{"compound": "threefold vacancy beside Mg in HfO2 at Δμ(O) = −4.5 eV", "method": "VASP (PBEsol, Makov-Payne)", "trap depth of the first electron [eV]": 0.669, "effective Hubbard U of the defect [eV]": 0.572, "E_B [eV]": 1.79}
{"compound": "threefold F beside Ge and Y in ZrO2 at Δμ(O) = −3.7 eV", "method": "VASP (PBEsol, Makov-Payne)", "trap depth of the first electron [eV]": 0.791, "photoionization energy of the first trapped electron [eV]": 2.13, "E_B [eV]": 0.598}
{"compound": "vacancy on a fourfold site next to Ti and La in Y2O3 at a relative chemical potential Δμ(O) of −4 eV", "method": "Our DFT code (r2SCAN, Freysoldt)", "trap depth of the first electron [eV]": 2.16, "defect relaxation energy for the first captured electron [eV]": 1.02, "effective Hubbard U of the defect [eV]": 0.612, "E_B [eV]": 0.614}